DFT results

## Sr2AgAu4Si3 [P-4m2]
r2SCAN meta-GGA results
average partial charge on strontium by Bader partitioning: 1.45 e
average partial charge on silver by Bader partitioning: -0.04 e
average partial charge on gold by Bader partitioning: -0.97 e
average partial charge on silicon by Bader partitioning: 0.34 e

## alpha-NaFeO2-type KErSe2
r2SCAN+rVV10 shifted to the HSE06 gap results
n∞: 2.27
high-frequency dielectric constant ε∞: 5.13
refractive index at 589 nm: 2.40
optical birefringence (λ → ∞): 0.117
optical birefringence at 589 nm: 0.158
Vd: 13

## Hf3Zr2Pt2 [C2/m]
r2SCAN meta-GGA results
average partial charge on hafnium by Bader partitioning: 0.94 e
average partial charge on zirconium by Bader partitioning: 1.09 e
average partial charge on platinum by Bader partitioning: -2.50 e

## Ca2Al2Hf2O9 [Pbcn]
r2SCAN meta-GGA results
computed min. direct gap (incl. SOC): 5.80 eV

## BaIn2Se4 [I422]
r2SCAN+rVV10 results
magnitude of CQ(In): 57.9 MHz
position of the highest-frequency peak in the indium NQR spectrum: 9.55 MHz
electric field gradient Vzz at Se: -23.2 ×10²¹ V/m²
Se quadrupolar asymmetry parameter ηQ: 0.18

## CsK2TlCl4 [P2/m]
r2SCAN+rVV10 results
hole mass 2° off the ab-plane normal: 1.8 m0
effective mass of holes in the b direction: 6.3 m0
mh at 2° to [100]: 10 m0

## Na2PuBr2Cl4 [C2/m]
HSE06 hybrid DFT results
computed minimum direct band gap: 1.98 eV

## Ta2Te3S [P-1]
r2SCAN+rVV10 results
electric field gradient Vzz at S: -1.20 ×10²¹ V/m²
S quadrupolar asymmetry parameter ηQ: 0.62
magnitude of CQ(S): 2.01 MHz
position of the highest-frequency peak in the sulfur NQR spectrum: 1.07 MHz